DFT results

Calculations on 4H-ZnS (P6$_3$mc) (P63mc (form 2) before relaxation) with PET-OMAD-S (machine-learned potential) yield an energy relative to the P63mc (form 1) structure of 0.76 meV/atom.
Calculations on Ta$_2$ZrMoC$_2$ (P3m1) (fixed Ta$_2$VMoC$_2$ cell) with SCAN yield a density of states within about 0.2 eV of the Fermi level of 0.435 states/eV per atom.
With LAK, we obtain for ordered Sn$_{0.625}$Ge$_{0.375}$ (P$\bar{4}$3m) (+1.2% biaxial strain parallel to (001)) a density of states within about 0.2 eV of the Fermi level of 0.012 states/eV per atom.
With DFT-LDA, we obtain for LiAg$_2$ (P2/m) a formation energy of -0.16 eV per atom.
Calculations on RuAl$_2$ (P4/mmm) with MACE-MPA-0 (machine-learned potential) yield a volume of 16.8 Å³ per atom.
Calculations on CdMnTe$_2$ (P3m1) with GGA-PBEsol (remark: not the ground state) yield an electron effective mass of 1.01 electron masses.
With AM05, we obtain for LiMnSb$_2$ (P4/nmm) a magnetic moment of 0.00 μB per atom.
With PBEsol0, we obtain for zinc-blende Si$_{0.5}$Ge$_{0.5}$ (F$\bar{4}$3m) a calculated smallest direct gap of 3.472 eV.
With GGA-PBEsol, we obtain for WZ InAs ((0001) plane strained biaxially by +2%, remaining dimensions unchanged) an energy relative to the unstrained cell of 8.421 meV/atom and a mean in-plane stress, positive in tension of 2.453 GPa.
Calculations on a 2D form of ordered WS$_{1.5}$Se$_{0.5}$ (+4% uniaxial strain along the shortest lattice vector) with vdW-DF-cx (remark: doubtful) yield an ionization energy of 5.50 eV.
Calculations on ScInN2 (R-3m) with GW (G0W0@PBEsol) yield a calculated band gap of 2.98 eV.
Calculations on Co$_6$ZnGeC$_2$ (P4/mmm) ((001) plane strained biaxially by +1.6%, remaining dimensions unchanged) with DFT-LDA yield a density of states within about 0.2 eV of the Fermi level of 0.601 states/eV per atom, an energy relative to the unstrained cell of 9.766 meV/atom and a mean in-plane stress, positive in tension of 9.598 GPa.
Calculations on MnFePtNi$_5$ (P4/mmm) ((100) plane strained biaxially by -3%, remaining dimensions unchanged) with GGA-PBEsol yield a density of states within about 0.2 eV of the Fermi level of 0.888 states/eV per atom, a spin polarisation near the Fermi level of -19.56 %, a largest spin moment on one atom of 3.107 μB, an energy relative to the unstrained cell of 34.06 meV/atom and a mean in-plane stress, positive in tension of -16.88 GPa.
Calculations on KLiTa$_2$O$_6$ (Pmm2) with GGA-PBEsol yield an electron effective mass of 0.47 electron masses.
Calculations on tetragonal BaTiO3 (P4mm) with GGA-PBE yield an electron effective mass of 0.66 electron masses. In the lab, BaTiO3 (P4mm) shows an electron mass of 6.5 m_e.
With GGA-PBEsol, we obtain for HfTaAl$_3$C$_4$ (P$\bar{6}$m2) (uniaxial [1$\bar{1}$00] strain of +1.6%) a density of states within about 0.4 eV of the Fermi level of 0.133 states/eV per atom, an energy relative to the unstrained cell of 3.013 meV/atom and a uniaxial stress, positive in tension of 5.549 GPa.